Task: estimate the r²SCAN result for the terbium manganese germanide TbMn6Ge6 in P6/mmm, hexagonal.
Answer: avg. Bader vol. (Tb) 15.3 Å^3, avg. Bader vol. (Mn) 11.8 Å^3 and avg. Bader vol. (Ge) 17.3 Å^3

Q: What does r2SCAN+rVV10 give for C10H10FNO3S in P-1, triclinic?
A: The avg. Bader vol. (C) is 9.3 Å^3, the avg. Bader vol. (H) is 5.7 Å^3, the avg. Bader vol. (O) is 18.4 Å^3, the avg. Bader vol. (N) is 13.7 Å^3, the avg. Bader vol. (S) is 17.2 Å^3 and the avg. Bader vol. (F) is 15.7 Å^3.

Q: What does r²SCAN give for the thallium indium chromium oxide TlInCr2O8 in P-3m1, trigonal?
A: The avg. Bader vol. (Tl) is 27.9 Å^3, the avg. Bader vol. (In) is 11.4 Å^3, the avg. Bader vol. (Cr) is 7.3 Å^3 and the avg. Bader vol. (O) is 17.4 Å^3.

Task: estimate the r²SCAN result for the magnesium hafnium zirconium nitride MgHf3Zr4N8 in R-3m, rhombohedral.
Answer: avg. Bader vol. (Mg) 4.7 Å^3, avg. Bader vol. (Hf) 10.8 Å^3, avg. Bader vol. (Zr) 11.6 Å^3 and avg. Bader vol. (N) 13.0 Å^3

Q: What does r²SCAN give for MgTiPd2Cu2Al2 in P-4m2, tetragonal?
A: The avg. Bader vol. (Mg) is 5.3 Å^3, the avg. Bader vol. (Ti) is 9.7 Å^3, the avg. Bader vol. (Pd) is 23.6 Å^3, the avg. Bader vol. (Cu) is 16.9 Å^3 and the avg. Bader vol. (Al) is 9.5 Å^3.

Task: estimate the r²SCAN result for intermetallic La3Mg3PdIn2 in P-62m, hexagonal.
Answer: avg. Bader vol. (La) 26.6 Å^3, avg. Bader vol. (Mg) 10.7 Å^3, avg. Bader vol. (Pd) 45.7 Å^3 and avg. Bader vol. (In) 44.1 Å^3

Q: What does r2SCAN+rVV10 give for the thallium dysprosium telluride TlDyTe2 in R-3m, rhombohedral?
A: The avg. Bader vol. (Tl) is 31.8 Å^3, the avg. Bader vol. (Dy) is 18.0 Å^3 and the avg. Bader vol. (Te) is 42.9 Å^3.

Task: estimate the r²SCAN result for ordered W0.2Mo0.8 in I4/m, tetragonal.
Answer: avg. Bader vol. (W) 16.8 Å^3 and avg. Bader vol. (Mo) 15.4 Å^3